Calculated properties

With r²SCAN-D4//ωB97X-D3(BJ), we obtain for gaseous SeHPh (name: hydrido(phenyl)selenium) (remark: not checked against measurements) a vertical ionization energy of 7.98 eV and an adiabatic ionization energy of 7.93 eV.
Calculations on the [PdCl(OH)(H2O)2] species in an aqueous medium (square planar, singlet) with ωB97M-V/SMD//B3LYP-D4 with no outer waters yield a HOMO energy of -9.478 eV, a LUMO energy (may be a diffuse state) of -0.121 eV, a continuum solvation energy of -123.1 kJ/mol and a dipole moment of 10.42 D.
Calculations on a Ga atom (neighbours O at 1.80, 1.93, 2.11 and 2.23 Å; H at 1.56 Å; nearest metal Ga at 2.89 Å; 1.56 Å from the defect) at interstitial H (charge -1; as H on metal; nearest metals Ga at 1.6 Å, Ga at 2.0 Å, Ga at 2.4 Å, In at 3.1 Å and Ga at 3.2 Å) in amorphous In-Ga oxide (In:Ga = 1:5) with r2SCAN meta-GGA (remark: not checked against measurements; a learned potential made the glass; usually not the lowest form at this charge; without the cell's charged background, about 0.2 eV higher per unit of positive charge; with the core hole its sign may differ) yield an initial-state Ga 1s binding-energy shift (relative to its element's mean in the defect-free film) of -0.06 eV and an initial-state Ga 1s binding-energy shift (relative to the same atom without the defect) of -0.03 eV.
With scalar-relativistic LDA, we obtain for a neutral He atom interacting with a neutral Sn atom in vacuum (lowest electronic state found, classical scattering by the repulsive part of the potential, by centre-of-mass energy) (remark: not checked against measurements) a momentum-transfer cross section (at 100 eV) of 1.76 Å², a momentum-transfer cross section (at 300 eV) of 0.871 Å², a momentum-transfer cross section (at 1000 eV) of 0.357 Å² and a momentum-transfer cross section (at 3000 eV) of 0.132 Å².